When the polar o-phase of Hf0.5Zr0.5O2 (Pca2₁) (ε = +2% (biaxial), (001) film, Hf16Zr16O64 SQS supercell, uniform P reversal, spacer and polar layers trading places) is calculated with DFT (r2SCAN) (remark: the same calculation in r2SCAN+rVV10 missed its lab check; real films switch at far lower fields), the intrinsic coercive field from the maximum slope of the switching path, forward is 31.1 MV/cm and the intrinsic coercive field for backward switching, from the steepest slope of the energy path is 30.0 MV/cm.
We ran r2SCAN+rVV10 on brookite TiO2 with 2 Y for Ti and 1 O vacancy in 8 formula units (lowest arrangement found, stress-free, space group P-1) (remark: not checked against measurements; the brookite cell is partly reconstructed; the brookite cell's phonons weren't tested) and found that its min. lattice const. is 5.046 angstrom, its middle value of the three lattice constants is 5.238 angstrom, its max(a, b, c) is 10.242 angstrom, its cell volume per formula unit is 33.48 Å3 and its max. displacement from ideal site is 1.13 angstrom.
We ran r2SCAN+rVV10 on the reaction O-H* + Ru(EtCp)(dmpd) → O-Ru(EtCp)* + Hdmpd (Ru(EtCp)(dmpd) = (2,4-dimethylpentadienyl)(ethylcyclopentadienyl)ruthenium) at a full inhibitor layer of acetic acid (bound by AcOH + OH* → C2H3O2* + H2O; 3.4 per nm²), less one molecule per cell, on OH-terminated amorphous SiO2 (4.1 OH nm⁻²) (1.45 nm² of surface per supercell) (remark: one patch of a glass that a learned potential made; the slab has a lower form) and found that its Bader charge on the reacting O atom in the transition state is -1.45 e, its Bader charge on the reacting H atom in the transition state is 0.53 e, its Bader charge on the reacting Ru atom in the transition state is 0.78 e and its Bader charge on the reacting C atom in the transition state is -0.17 e.
We ran scalar-relativistic CCSD(T) on an isolated Se⁰–Hg⁰ atom pair (lowest-energy state found, with respect to the isolated atoms) (remark: not checked against measurements) and found that its energy relative to the separated atoms at R = 1.8 Å is 5.289 eV, its energy relative to the separated atoms at R = 2 Å is 1.474 eV, its energy relative to the separated atoms at R = 2.2 Å is 0.142 eV and its energy relative to the separated atoms at R = 2.4 Å is -0.115 eV.
We ran transition-state theory on optB88-vdW//r2SCAN+rVV10 on the reaction MoO2Br* + H2 → MoHO2* + HBr on amorphous Si3N4 surface with 4.3 NH2 and 4.3 NH groups per nm² after MoO2Br2 reacts with N-H* to form N-MoO2Br* and release HBr (1.16 nm² slab cell, gas phase at 10 Pa) (remark: not checked against measurements; its edge-sharing tetrahedra may be unusually reactive; one patch of a glass that a learned potential made; the adsorbed by-product has given its proton to another atom; the precursor's own reaction is doubtful; the slab has a lower form) and found that its log10(r_net / s⁻¹) per site at 150 °C, competing reactions neglected is -12.2, its log10(r_net / s⁻¹) per site at 250 °C, competing reactions neglected is -9.4, its log10(r_net / s⁻¹) per site at 350 °C, competing reactions neglected is -7.5 and its log10(r_net / s⁻¹) per site at 450 °C, competing reactions neglected is -6.2.
We ran harmonic transition-state theory on optB88-vdW//rev-vdW-DF2 on scission of surface-bound Ru(PF2)2(PF3) into surface-bound Ru(PF2)(PF3) and PF2 on Ru(0001) (remark: the same calculation in rev-vdW-DF2 missed its lab check on barriers; a ligand is bound by another atom than usual) and found that its log10 kf(200 °C) in s⁻¹ is 4.7, its log10 kf(300 °C) in s⁻¹ is 6.2 and its log10 kf(400 °C) in s⁻¹ is 7.3.
We ran r2SCAN-D4//ωB97X-D3(BJ) on the gas-phase dissociative electron attachment e⁻ + InH2(NiPr2) → InH2⁻ + NiPr2 (remark: not checked against measurements) and found that its reaction threshold energy from thermochemistry at 0 K is 1.10 eV.
We ran LAK on r2SCAN geometries on an O atom (bonded to 4 In; to 3 In without the defect; 2.69 Å from the defect) at an O vacancy holding one H (charge -1; as H on metal; the missing O was bonded to 3 In; nearest metals In at 1.7 Å, In at 2.1 Å, In at 2.3 Å, Ga at 3.0 Å and Zn at 3.1 Å) in amorphous phase of In-Ga-Zn-O with 4:2:3 cation stoichiometry (remark: such values missed their lab check; a learned potential made the glass; it may ionize in a larger cell; metals trap two of the electrons, and in HSE06 such forms are almost never as stable as charge +1) and found that its C_Q(¹⁷O) is -1.82 MHz.
We ran HSE06 on r2SCAN geometries on zirconium-doped R3m InGaZnO4 with a dopant concentration of 1.4×10²¹ cm⁻³ (11.1% of the gallium sites) (gallium and zinc occupying different crystal layers, neutral dopant superlattice, r2SCAN cell parameters of the undoped host, SOC excluded) (remark: not checked against measurements) and found that its height of the Fermi level above the conduction band bottom is 1.321 eV.
We ran ωB97M-V/SMD//B3LYP-D4 on the intermediate in the aqueous cleavage of the B-N bond of B(OH)2-NHBH2 (a cluster model of boron nitride) by F⁻ (3 further explicit waters, etchant at 1 mol/L, associative path; at this point: adduct) and found that its B–N(leaving group) Wiberg bond index is 0.77, its net atomic charge of the boron centre from intrinsic atomic orbitals is 0.90 e, its IAO partial charge of the leaving nitrogen atom is -0.81 e and its Wiberg bond order of the new B–F bond is 0.64.
We ran r2SCAN with semicore states on an In atom (bonded to 5 O at 2.10 to 2.23 Å) in amorphous phase of In-Ga-Zn-O with 2:1:1 cation stoichiometry (undefected host, quenched structure no. 1) (remark: such values missed their lab check, which had only other elements; a learned potential made the glass; the sign means little, as η is near 1) and found that its nuclear quadrupole interaction constant C_Q(¹¹⁵In) is -50 MHz.
When Al(CH3)Cp adsorbed on Al/Co-terminated CoAl(110) is calculated with rev-vdW-DF2, the net charge of the adsorbed species by Bader analysis is -0.31 e, the ΔWF on adsorption, 0.91 nm² per adsorbate is -0.73 eV and the highest harmonic wavenumber of the adsorbate is 3045 1/cm.